{"formula": "CdMn5Al4As4Se6", "sg": "R3m", "xc": "r2SCAN", "Λ50 at room temperature (phonon BTE, r2SCAN) [nm]": 56.0, "4-phonon to total scattering rate ratio for heat-carrying modes (phonon BTE, r2SCAN, 300 K) [%]": 21.0}
{"formula": "S2SeTeW2", "sg": "Amm2", "xc": "r²SCAN+rVV10", "Λ50 at room temperature (phonon BTE, r2SCAN) [nm]": 163.9, "isotopically pure average lattice thermal conductivity at room temperature (r2SCAN, BTE) [W m⁻¹ K⁻¹]": 30.59, "4-phonon to total scattering rate ratio for heat-carrying modes (phonon BTE, r2SCAN, 300 K) [%]": 2.5}
{"formula": "FePS3", "sg": "C2/m", "xc": "r²SCAN+rVV10", "Λ50 at room temperature (phonon BTE, r2SCAN) [nm]": 38.8, "4-phonon to total scattering rate ratio for heat-carrying modes (phonon BTE, r2SCAN, 300 K) [%]": 10.2}
{"formula": "GeRu2Ti", "sg": "P63/mmc", "xc": "r²SCAN+rVV10", "Λ50 at room temperature (phonon BTE, r2SCAN) [nm]": 6.3, "4-phonon to total scattering rate ratio for heat-carrying modes (phonon BTE, r2SCAN, 300 K) [%]": 13.8, "κL enhancement of the isotopically pure crystal over natural abundance at room temperature in r2SCAN with van der Waals interactions [%]": 1.0}
{"formula": "Ca6FeN5", "sg": "C2", "xc": "r2SCAN", "Λ50 at room temperature (phonon BTE, r2SCAN) [nm]": 13.5, "4-phonon to total scattering rate ratio for heat-carrying modes (phonon BTE, r2SCAN, 300 K) [%]": 7.1}
{"formula": "Au3BiLa3Sb3", "sg": "R3m", "xc": "r2SCAN", "Λ50 at room temperature (phonon BTE, r2SCAN) [nm]": 14.9, "4-phonon to total scattering rate ratio for heat-carrying modes (phonon BTE, r2SCAN, 300 K) [%]": 12.7}
{"formula": "MnO8Pt3", "sg": "Pmc21", "xc": "r2SCAN", "Λ50 at room temperature (phonon BTE, r2SCAN) [nm]": 142.6, "4-phonon to total scattering rate ratio for heat-carrying modes (phonon BTE, r2SCAN, 300 K) [%]": 2.6}
{"formula": "C7Y4", "sg": "P21/c", "xc": "r2SCAN", "Λ50 at room temperature (phonon BTE, r2SCAN) [nm]": 41.4, "4-phonon to total scattering rate ratio for heat-carrying modes (phonon BTE, r2SCAN, 300 K) [%]": 6.2}
{"formula": "orthorhombic MoTe2", "xc": "r²SCAN+rVV10", "Λ50 at room temperature (phonon BTE, r2SCAN) [nm]": 59.6, "4-phonon to total scattering rate ratio for heat-carrying modes (phonon BTE, r2SCAN, 300 K) [%]": 2.3}
{"formula": "CdO", "sg": "Fm-3m", "xc": "r2SCAN", "Λ50 at room temperature (phonon BTE, r2SCAN) [nm]": 60.2, "4-phonon to total scattering rate ratio for heat-carrying modes (phonon BTE, r2SCAN, 300 K) [%]": 22.1, "increase in κL from natural abundance to isotopically pure at room temperature in r2SCAN [%]": 1.7}
{"formula": "Cu9Sc5Se12", "sg": "P2", "xc": "r²SCAN+rVV10", "Λ50 at room temperature (phonon BTE, r2SCAN) [nm]": 11.7, "isotopically pure average lattice thermal conductivity at room temperature (r2SCAN, BTE) [W m⁻¹ K⁻¹]": 0.74, "4-phonon to total scattering rate ratio for heat-carrying modes (phonon BTE, r2SCAN, 300 K) [%]": 31.2}
{"formula": "CrMgS4Sc", "sg": "Imma", "xc": "r2SCAN", "Λ50 at room temperature (phonon BTE, r2SCAN) [nm]": 135.3, "4-phonon to total scattering rate ratio for heat-carrying modes (phonon BTE, r2SCAN, 300 K) [%]": 5.6}
{"formula": "CeHf7O16", "sg": "P-1", "xc": "r2SCAN", "Λ50 at room temperature (phonon BTE, r2SCAN) [nm]": 30.4, "4-phonon to total scattering rate ratio for heat-carrying modes (phonon BTE, r2SCAN, 300 K) [%]": 6.5}
{"formula": "CaGeO3 garnet", "xc": "r2SCAN", "Λ50 at room temperature (phonon BTE, r2SCAN) [nm]": 48.3, "4-phonon to total scattering rate ratio for heat-carrying modes (phonon BTE, r2SCAN, 300 K) [%]": 4.3}